Computed values

| formula | symmetry | case | method | remark | result | experiment |
|---|---|---|---|---|---|---|
| WPtSe₄ | #10 | - | r²SCAN+rVV10 | - | average volume per atom 22 Å³/atom | - |
| ZrSnSe₄ | #10 | - | r²SCAN+rVV10 | - | density of states within about 0.2 eV of the Fermi energy 0.171 states/eV per atom | - |
| PdZnAl₆ | #47 | -3% uniaxial strain parallel to [100] | GGA-PBEsol | - | longest Pd–neighbour distance in the first coordination sphere 2.828 Å; average lateral strain 1.015 % | - |
| Na₄MnN₂S | #123 | at a pressure of 3 GPa | rSCAN | - | density of states within about 0.2 eV of the Fermi energy 0.230 states/eV per atom | - |
| CdI2-type stannic selenide | - | ε_biax = -1% in the (0001) plane | GW (G₀W₀@LDA) | - | calculated bandgap 0.8 eV | unstrained SnSe2 (P-3m1): band gap 1.0 eV |
| AuCu2 | P-3m1 | -3% uniaxial strain along [0001] | EAM (force field) | - | frequency of the lowest Γ-point optical mode (negative values denote imaginary frequencies) 89.31 cm^-1 | - |
| In₄TeSeS₂ | - | two-dimensional (2D) nanosheet | GGA-PBE | - | directionally averaged hole effective mass (harmonic mean) 0.285 m_0 | - |
| CuSbI₄ | #10 | - | DFT-LDA | without LO-TO splitting | ω_max(Γ) 167 cm^-1 | - |